DFT results

TiNb in Pm-3m, No. 221 by DFT (r2SCAN) → volumetric mass density 6.60 g/cm³, cohesive energy per atom 5.47 eV atom⁻¹, DOS at E_F 1.33 per eV per atom
Ca2PdH4 in I4/mmm, No. 139, (101) surface plane by r²SCAN+rVV10 (remark: may be polar) → E_surf 0.82 J/m^2
ScZr2Po4Te2 in P2/m by r²SCAN+rVV10 → formation energy per atom -0.89 eV atom⁻¹
Co2AlGe2 in P-3m1, No. 164 by BEEF-vdW → net magnetic moment μ 0.00 μB per atom
Cd4B6O12Te in I-43m, No. 217 by DFT (r2SCAN) → formation energy per atom -2.05 eV atom⁻¹
LiSrPd in Immm, No. 71 by DFT (r2SCAN) → mean atomic volume 24.9 Å³ per atom
ErNiBC in P4/nmm, No. 129, (111) surface plane by learned potential, on a structure that it relaxed and DFT didn't → MLIP adsorption energy of H (MLIP-relaxed structure, no DFT relaxation) -0.83 eV, MLIP adsorption energy of C (MLIP-relaxed structure, no DFT relaxation) 2.51 eV, MLIP adsorption energy of O (MLIP-relaxed structure, no DFT relaxation) -1.03 eV, ML-potential ΔE_ads(CO) on the ML-relaxed, not DFT-relaxed, structure -1.55 eV
WOs2 in Cmcm, No. 63 by DFT (r2SCAN) → formation energy per atom 0.06 eV atom⁻¹
LiAl3Ti2O9 in P-3 by DFT (r2SCAN) → volumetric mass density 3.90 g/cm³, energy above the convex hull of competing phases 55 meV atom⁻¹, cohesive energy per atom 6.34 eV atom⁻¹
0.59-µm-thick AlIn3As4 layer doped at 1 × 10¹⁵ cm⁻³ by VASP (mBJ) → breakdown voltage 22.4 V, common logarithm of the tunnelling current at the onset of breakdown -7.73 A/cm², threshold energy for electron-initiated impact ionization 2.99 eV, electron drift velocity v_n at electrical breakdown 0.423 10⁷ cm/s
Hf2ReAl in Fm-3m, No. 225, (210) surface plane by r²SCAN+rVV10 → E_surf 2.54 J/m^2
α-TiNBr, (001) surface plane by r²SCAN+rVV10 → ionisation energy 6.57 eV
Ag3NbSe4 in P-43m by r²SCAN with spin-orbit coupling → spin-orbit split-off energy Δ_SO (r2SCAN) 0.065 eV, VBM spin splitting (r2SCAN) 0.000 meV, r2SCAN spin splitting at the conduction band minimum 0.000 meV, Rashba coupling strength α_R at the bottom of the conduction band in r2SCAN 0.03 eV Å, valley splitting energy at the top of the valence band with the r2SCAN meta-GGA 0.000 meV
SrAl4 in I4/mmm, No. 139, H(i) by DFT (r2SCAN) → binding energy (BE) of one additional H atom -0.45 eV, relaxation volume of one H interstitial 5.2 Å³, change in total magnetization of the cell upon insertion of one H atom 0.00 μ_B
Ta2Se2S in R3m, No. 160 by r²SCAN+rVV10 → formation energy per atom -1.07 eV atom⁻¹
scheelite-type PbWO4 in I4_1/a, No. 88 by DFT (r2SCAN) → volumetric mass density 8.36 g/cm³, energy above the convex hull of competing phases -66 meV atom⁻¹, cohesive energy per atom 5.78 eV atom⁻¹; vs measured: density 8.23 g/cm³ (scheelite, single crystal, X-ray density, X-ray diffraction)
rock-salt ZrN in Fm-3m by r²SCAN+rVV10 → volumetric mass density 7.29 g/cm³, cohesive energy per atom 7.41 eV atom⁻¹, DOS at E_F 0.32 per eV per atom; vs measured: density 7.32 g/cm³ (theoretical density), cohesive energy 335 kcal/mol
Y2Hf2HO in P-4m2, No. 115, (001) surface plane by DFT (PBE) → E_surf 1.11 J/m^2
Pt2TeSeS2 in Pmc2_1, No. 26 by r²SCAN+D4 → net magnetic moment μ 0.00 μB per atom
CrB-type CaSi in Cmcm by DFT (r2SCAN) → volumetric mass density 2.39 g/cm³, energy above the convex hull of competing phases -62 meV atom⁻¹, cohesive energy per atom 3.98 eV atom⁻¹, DOS at E_F 0.37 per eV per atom; vs measured: density 2.39 g/cm³ (orthorhombic, 298 K)
650 °C-grown Si with 10^19.4/cm³ Ga doping by our DFT code (r²SCAN) → log10 hole carrier concentration (cm-3) 19.40, acceptor ionization energy 0.0398 eV, supersaturation in energy terms -0.0497 eV
double perovskite Ba2ScNbO6 by DFT (r2SCAN) → formation energy per atom -3.43 eV atom⁻¹
Y5CuPb3 in P6_3/mcm, No. 193 by DFT (PBE) → formation energy per atom -0.54 eV atom⁻¹
Ti Σ7(21-30) with two Ru by DFT (PBE) → GB energy -0.455 J/m^2, interfacial work of separation 3.64 J/m^2, energy change on solute segregation -1.23 eV per solute, segregation energy of the least favorably bound solute -1.43 eV